{"formula": "GaAlAs2 (P-4m2) with O on 1.56% of the As sites (3.4×10²⁰ cm⁻³)", "case": "ordered alloy, periodic array of neutral dopants, at the undoped r2SCAN lattice, site symmetry mm2, no spin-orbit coupling", "xc": "LAK on r2SCAN geometries", "remark": "not checked against measurements; another form is close in energy, and other methods may prefer it", "theoretical average energy above E_V of the second-lowest majority-spin defect band in the gap [eV]": 1.53, "theoretical bottom of the second majority-spin impurity band from the bottom of the gap, above the valence-band edge [eV]": 1.43, "theoretical upper edge of the second-lowest majority-channel impurity band within the gap, above the valence-band edge [eV]": 1.69, "filling of the second-lowest majority-spin impurity band in the gap [%]": 0.0, "second-lowest majority-spin in-gap impurity-band weight on O [%]": 4, "projected weight on the oxygen dopant's neighbours of the second-lowest majority-spin impurity band in the band gap [%]": 48}
{"formula": "β-Ga2O3 (C2/m) with Se on 4.17% of the Ga sites (1.6×10²¹ cm⁻³)", "case": "periodic array of neutral dopants, site beside 4 O, at the undoped r2SCAN lattice, site symmetry m, no spin-orbit coupling", "xc": "TASK on r2SCAN geometries", "remark": "not checked against measurements; another form is close in energy, and other methods may prefer it", "theoretical average energy above E_V of the second-lowest majority-spin defect band in the gap [eV]": 1.99, "theoretical bottom of the second majority-spin impurity band from the bottom of the gap, above the valence-band edge [eV]": 1.95, "theoretical upper edge of the second-lowest majority-channel impurity band within the gap, above the valence-band edge [eV]": 2.02, "filling of the second-lowest majority-spin impurity band in the gap [%]": 100, "second-lowest majority-spin in-gap impurity-band weight on Se [%]": 47, "projected weight on the selenium dopant's neighbours of the second-lowest majority-spin impurity band in the band gap [%]": 39}
{"formula": "HfS2 (P-3m1) with Nb on 4.17% of the Hf sites (6.2×10²⁰ cm⁻³)", "case": "bulk layered crystal, periodic array of neutral dopants, at the undoped r2SCAN+rVV10 lattice, site symmetry 2/m, no spin-orbit coupling", "xc": "TASK on r2SCAN+rVV10 geometries", "remark": "not checked against measurements; another form is close in energy, and other methods may prefer it", "theoretical average energy above E_V of the second-lowest majority-spin defect band in the gap [eV]": 1.54, "theoretical bottom of the second majority-spin impurity band from the bottom of the gap, above the valence-band edge [eV]": 1.46, "theoretical upper edge of the second-lowest majority-channel impurity band within the gap, above the valence-band edge [eV]": 1.59, "filling of the second-lowest majority-spin impurity band in the gap [%]": 0.0, "second-lowest majority-spin in-gap impurity-band weight on Nb [%]": 61, "projected weight on the niobium dopant's neighbours of the second-lowest majority-spin impurity band in the band gap [%]": 15}